a Ti₃Zr₂Si₄(110) slab (P2₁/c) was studied in r²SCAN, where its surface energy σ equals 2.20 J/m^2.

The (001) surface of GdInBr6 (C2) was studied in r²SCAN+rVV10, where its surface energy σ equals 0.09 J/m^2.

Within r²SCAN+rVV10, a GaNi₈As₂(121) slab (Immm) (nonmagnetic calculation) is found to have a surface energy σ of 2.00 J/m^2.

Within r²SCAN+rVV10, the (010) surface of La5IrPb2 (Pbam) is found to have a surface energy σ of 1.00 J/m^2.

Within r²SCAN, an Y₄GeN₃(101̄2) slab (P6₃/mmc) is found to have a surface energy σ of 1.55 J/m^2.

a NdSbO₄(010) slab (C2/c) was studied in r²SCAN, where its surface energy σ equals 0.95 J/m^2.

The (201) surface of Li2In2SiSe6 (Cc) was studied in r²SCAN, where its surface energy σ equals 0.37 J/m^2.

Within r²SCAN, an Ag₃La₁₂TlGe₄S₂₈(101̄2) slab (P3) (remark: perhaps lowered by a distortion) is found to have a surface energy σ of 0.63 J/m^2.

Within r²SCAN, a SnZn₁₅Ba₈O₂₄(100) slab (Fmm2) is found to have a surface energy σ of 0.72 J/m^2.

Within r²SCAN, the (10-14) surface of YZrCo7 (R-3m) is found to have a surface energy σ of 2.18 J/m^2.

a Zn₈Ge₄Si₄BiP₁₅(011̄) slab (P1) was studied in r²SCAN (remark: may be polar), where its surface energy σ equals 0.94 J/m^2.

a Pd₂Ca₃(112̄0) slab (R3̄) was studied in PBEsol, where its surface energy σ equals 0.76 J/m^2.

Within r²SCAN, a SnHf₃C₂ MAX phase(101̄2) slab is found to have a surface energy σ of 2.06 J/m^2.

Within r²SCAN+rVV10, the (110) surface of HfCd7Sb16 (I222) (remark: perhaps lowered by a distortion) is found to have a surface energy σ of 0.46 J/m^2.

The (001) surface of Ag2Ga2Se3S (C2) was studied in r²SCAN+rVV10, where its surface energy σ equals 0.54 J/m^2.

Within r²SCAN+rVV10, a GaCd₂AgSe₄(311̄) slab (Cm) is found to have a surface energy σ of 0.42 J/m^2.

an ordered Hg₀.₄Cd₀.₄Zn₀.₂Te(101) slab (C2) was studied in r²SCAN+rVV10, where its surface energy σ equals 0.34 J/m^2.

a double perovskite MgBa₂TeO₆(111) slab was studied in r²SCAN+rVV10, where its surface energy σ equals 1.42 J/m^2.

a WRb₂Se₄(001) slab (Pnma) was studied in r²SCAN+rVV10, where its surface energy σ equals 0.19 J/m^2.

a Ga₇Li₃(022̄1) slab (R3̄m) was studied in r²SCAN, where its surface energy σ equals 0.47 J/m^2.

a ZrSi₂₆C₂₇(111) slab (F4̄3m) was studied in r²SCAN (remark: may be polar), where its surface energy σ equals 3.65 J/m^2.

Within r²SCAN, a Mn₂SrP₂(001) slab (I4/mmm) (remark: may be polar) is found to have a surface energy σ of 1.31 J/m^2.

a Zr₉C₄O₂(103̄) slab (C2/m) was studied in r²SCAN, where its surface energy σ equals 1.72 J/m^2.

Within r²SCAN, a BiLiGe₃Te₅(0001) slab (R3m) is found to have a surface energy σ of 0.28 J/m^2.

Within r²SCAN, an ordered BeCdGe₂As₀.₁₂₅P₃.₈₇₅(102̄) slab (P1) (remark: may be polar) is found to have a surface energy σ of 0.86 J/m^2.

Within r²SCAN, the (110) surface of Li5ReN4 (Pmmn) is found to have a surface energy σ of 0.98 J/m^2.

an Ag₇Ba₈NaTe₈F₈(101) slab (I4̄m2) was studied in r²SCAN+rVV10, where its surface energy σ equals 0.61 J/m^2.

The (111) surface of Cu4TeSe5 (Pmmn) was studied in r²SCAN, where its surface energy σ equals 0.27 J/m^2.

a double perovskite TiZnLa₂O₆(111) slab was studied in r²SCAN, where its surface energy σ equals 1.12 J/m^2.

a ZrHf₂N₄(001) slab (Pnma) was studied in r²SCAN, where its surface energy σ equals 1.47 J/m^2.

Within r²SCAN, an ordered Hf₂.₅Zr₂.₅Ga₃(120) slab (Amm2) is found to have a surface energy σ of 2.01 J/m^2.

Within r²SCAN, a HfGe₂O₆(010) slab (Pbcn) is found to have a surface energy σ of 1.49 J/m^2.